Calculated properties

AuNiY₂ in P2₁/m, no. 11 by r²SCAN => mean Bader charge on yttrium atoms 1.61 e, mean Bader charge on nickel atoms -1.37 e, mean Bader charge on gold atoms -1.86 e
Au₃GeBi in Imma, no. 74 by r²SCAN => ρλ along the worst axis 34.6 ×10⁻¹⁶ Ω m²
Sr₂OTe in P4/nmm, no. 129 by r2SCAN+rVV10 => shear modulus G 21.2 GPa, Young modulus 55.7 GPa, Poisson coefficient 0.31, theoretical density 4.94 g/cm^3, modulus of hydrostatic compression 49.1 GPa, universal elastic anisotropy index 4.2
InAgRb₂Br₆ in P2₁/c, no. 14 by r2SCAN+rVV10 => In–Br nearest-neighbor distance 2.69 Å, Ag–Br nearest-neighbor distance 2.80 Å, Rb–Br nearest-neighbor distance 3.41 Å
AuNi₃Zr₈ in C222, no. 21 by r²SCAN => hyperbolic bandwidth 0.00 eV, interband ε_2 averaged over 800–2500 nm 64
CeRuAl in Pnma by r²SCAN => Ru–Al nearest-neighbor distance 2.62 Å, Ce–Ru nearest-neighbor distance 2.64 Å
BeMoWB in Amm2, no. 38 by r²SCAN => formation energy from the elements -0.42 eV/atom
AlZnNi₃Y in P2/m, no. 10 by r²SCAN => Y 4d electron count per atom (filled states) 2.3, DOS-weighted average of E − E_F over occupied Y 4d states -2.58 eV, Ni 3d electron count per atom (filled states) 8.9, DOS-weighted average of E − E_F over occupied Ni 3d states -1.89 eV, Zn 3d electron count per atom (filled states) 9.9, DOS-weighted average of E − E_F over occupied Zn 3d states -7.53 eV
AgRb₂Br₃ in Pnma, no. 62 by r2SCAN+rVV10 => Rb 4p electron count per atom (filled states) 6.0, mean energy of the filled rubidium 4p states measured from the valence band edge -9.51 eV, Ag 4d electron count per atom (filled states) 9.9, mean energy of the filled silver 4d states measured from the valence band edge -1.94 eV, Br 4p electron count per atom (filled states) 5.7, mean energy of the filled bromine 4p states measured from the valence band edge -1.53 eV
PaGaNaCl₆ in P3̄1c, no. 163 by r2SCAN+rVV10 => cell volume per atom 29.3 A^3/atom
Ga₈Pt₆Ge in R3̄, no. 148 by r²SCAN => cell volume per atom 16.5 A^3/atom
NiCu₅Cl₁₂ in C2/m, no. 12 by r2SCAN+U+rVV10 => average spin moment per Ni atom including induced moments 2 Bohr magnetons
KCo2PdBr8 in P-1 by r2SCAN+U+rVV10 => valence band effective density of states N_v at room temperature 4e+19 cm^-3, spacing between the uppermost valence band and the next one of like spin 0.40 eV, energy separation between the spin-up and spin-down valence-band maxima 0.34 eV
Y3Bi5O12 in I-43m by r²SCAN => C11 139 GPa, C12 34.8 GPa, C44 36.4 GPa
TiAuB in Cmcm by r²SCAN (remark: metallic, and in good metals electrons carry most of the heat) => Pugh ratio (K/G) 1.74, longitudinal acoustic velocity 5.59 km/s, transverse sound velocity 3.19 km/s, average sound velocity 3.54 km/s, Debye temperature (Θ_D) 453 K, κ_ph,min 1.2 W/mK
OsAgKBr₆ in P312, no. 149 by r2SCAN+rVV10 shifted to the HSE06 gap => n(0) 2.38, ε_∞ 5.64, index of refraction at 589 nm 1.56, long-wavelength birefringence 0.468, birefringence Δn at 589 nm 0.859, direct-transition absorption onset at α = 1 × 10⁴ cm⁻¹ 1.30 eV